Calculated properties

At the DFT-PBE level, Au$_{4}$F$_{3}$N$_{3}$ (C2, #5) (remark: without LO-TO splitting) shows a highest optical phonon frequency at Γ of 611 1/cm. At the PET-OMat-S (machine-learned potential) level, CCrHf$_{2}$N$_{2}$ (P3m1, #156) (remark: without LO-TO splitting) shows a highest optical phonon frequency at Γ of 631 1/cm. According to PET-OMat-S (machine-learned potential), Fe3Co2Ni (P4/mmm) (remark: without LO-TO splitting) has a highest optical phonon frequency at Γ of 247 1/cm. According to PBE+D3(BJ), a 2D form of 2H-I$_{2}$Pb (P$\bar{3}$m1, #164) (4 ML) (remark: without LO-TO splitting) has a highest optical phonon frequency at Γ of 125 1/cm. According to EAM (force field), Al$_{2}$Co (I4/mmm, #139) (remark: doubtful: it relaxed to a cell whose proportions differ from the given one's by over 8%; without LO-TO splitting) has a highest optical phonon frequency at Γ of 285 1/cm. At the MACE-MPA-0+D3(BJ) (machine-learned potential) level, BiSbSeTe2 (C2/m) (remark: without LO-TO splitting) shows a highest optical phonon frequency at Γ of 174 1/cm. At the MACE-MPA-0 (machine-learned potential) level, B$_{2}$CoFeNi$_{2}$ (Fmm2, #42) (remark: without LO-TO splitting) shows a highest optical phonon frequency at Γ of 510 1/cm. According to PET-OMat-S (machine-learned potential), N$_{2}$NbTa (Cmc2$_{1}$, #36) (remark: without LO-TO splitting) has a highest optical phonon frequency at Γ of 587 1/cm. According to PBE+D3(BJ), GaInSe$_{2}$ (P6$_{3}$mc, #186) (remark: without LO-TO splitting) has a highest optical phonon frequency at Γ of 266 1/cm. At the DFT-PBEsol level, O$_{4}$RuW (Cmmm, #65) (remark: without LO-TO splitting) shows a highest optical phonon frequency at Γ of 773 1/cm. At the PET-OMAD-S+D3(BJ) (machine-learned potential) level, In2SeS (R3m) (remark: without LO-TO splitting) shows a highest optical phonon frequency at Γ of 284 1/cm. According to DFT-PBEsol, InN$_{2}$Sc (P4/mmm, #123) (remark: without LO-TO splitting) has a highest optical phonon frequency at Γ of 507 1/cm.